First-principles data

CuAu-ordered GaAlN$_{2}$ [No. 115], under biaxial strain of -0.5% in the (110) plane
functional: GW (G0W0 from PBE)
theoretical minimum direct band gap: 3.853 eV

orthorhombic SrAl$_{2}$HfO$_{6}$ [No. 44]
functional: revPBE
theoretical minimum direct band gap: 4.121 eV

tetragonal BaAl$_{2}$HfO$_{6}$ [No. 123]
functional: LDA
theoretical minimum direct band gap: 2.437 eV

monoclinic germanium dioxide (GeO$_{2}$) [No. 15]
functional: PBEsol
theoretical minimum direct band gap: 3.643 eV
experiment: GeO2 (rutile, P42/mnm): band gap = 4.68 eV